rev-vdW-DF2 run on adlayer of atomic Cu on Al/Cu-terminated θ-CuAl2(101), lateral cell area: 1.41 nm² finished: work function at an adsorbate density of 0.7 nm⁻² = 4.60 eV, average net Bader charge on each adsorbate at 0.7 nm^-2 = -0.99 e
DFT (r2SCAN) run on ScAl intermetallic [Pm-3m], vacancy-mediated migration of iridium, substitutional on the Al site, paired with V_Al finished: Bader charge on Ir at the saddle point = -2.80 e, magnetic moment of Ir at the transition state = 0 μ_B, defect relaxation volume in the saddle-point configuration = 2.6 Å3, minimum Ir-Sc distance at the transition state = 2.78 Å, minimum Ir-Al distance at the transition state = 3.16 Å
a mean-field microkinetic model on RPBE//rev-vdW-DF2 (worse than guessing on published processes) run on ruthenium thermal ALD on the Ru(10-11) surface by alternating Ru(Me-amd)2(CO)2 and O2 pulses, doses: 10 Pa for 2 s then 100 Pa for 10 s, with 5 s purges, Me-amd: N,N'-dimethylacetamidinate (remark: this model missed its lab check; the precursor already loosens a ligand as it lands; the model has no sink for the precursor's carbon, so any that stays limits growth; saturation is unsure, as dense layers rebuild the surface; no growth of Ru; that may be false, as this functional puts deposition too far uphill) finished: net per-cycle Ru growth at 300 °C = -0.085 atoms/nm²
r2SCAN+rVV10 on r2SCAN geometries run on initially bare TiN(100), after 11.2 exchanges per nm² of N for 2 O, one impact of a neutral 25 eV Ar atom, incident along the normal, aimed at a point 0.1 Å from the highest Ti atom, on a line that passes 0.10 Å from Ti at the top and 1.69 Å from O 0.4 Å above the top, slab at 0 K, at the moment of the greatest force on the projectile (remark: not checked against measurements; one trajectory, not a mean) finished: potential energy relative to the slab at rest and the projectile at infinity = 15.65 eV
DFT (r2SCAN) run on nickel monosilicide [Pnma], off-center substitutional F on the Si site, isostructural with MnP, 96 atomic sites per supercell finished: QTAIM atomic charge q(F) = -0.74 e, nearest F–Ni separation = 2.02 Å, displacement of F from the ideal lattice site = 0.60 Å, coordination number of F = 3, trace of the relaxation volume tensor = 2.2 Å3, lowest eigenvalue of the elastic dipole tensor = -3.5 eV
HSE06 on r2SCAN geometries run on amorphous InGaO_x (In/Ga = 1/2), O atom (bonded to 1 In and 2 Ga; 2.84 Å from the defect) at an O vacancy with one H 2.7 Å away (charge -1; as H on metal; the missing O was bonded to 1 In and 2 Ga; the metals nearest to the vacant site are Ga at 0.8 Å, In at 2.3 Å, Ga at 2.8 Å, Ga at 3.2 Å and Ga at 3.5 Å) (remark: such values missed their lab check; a learned potential made the glass; metals trap two of the electrons, and in HSE06 such forms are almost never as stable as charge +1) finished: ¹⁷O quadrupolar coupling constant C_Q = 5.36 MHz
CCSD(T)//ωB97X-D3(BJ) run on gas-phase dissociative attachment (e + TaCl5(NH3) → NH3 + TaCl5⁻) (remark: not checked against measurements) finished: thermodynamic threshold energy at 0 K = -1.37 eV
RPBE ΔSCF on r2SCAN+rVV10 geometries run on pristine (001) facet of C54-type TiSi2, Mo atom (bonded to 6 C) of intact adsorbed Mo(CO)6, adsorbed at a surface density of 0.64 × 10¹⁴ per cm² (remark: its lab check passed, but had no case like this; the thin slab distorts; the surface is metastable, as it has a lower form; its calibration, in a metal, may not carry over; at best metastable, as a reacted form is lower; less sure for a transition metal in a compound) finished: binding energy of the Mo 3d5/2 photoemission line (zero at the Fermi level, calibrated using one measured line) = 227.98 eV